Calculated properties

* Si0.5Ge0.5(100)-(2×1), with one H on each dimer atom, reaction PH2(tBu) → PH(tBu)* + H* (PH2(tBu) = (tert-butyl)phosphine), 1.22 nm² cell: r2SCAN+rVV10 (remark: one random arrangement of the alloy) P-Si distance of the bond formed in the reaction, in the product geometry 2.28 Å, H-Ge distance of the bond formed in the reaction, in the product geometry 1.53 Å